When N_{i} in copper in Fm-3m (energetically preferred site, N with 6 neighboring Cu) is calculated with r2SCAN meta-GGA, the shortest N-Cu distance is 1.92 Å and the distance of N from the nearest ideal Cu site is 1.79 Å.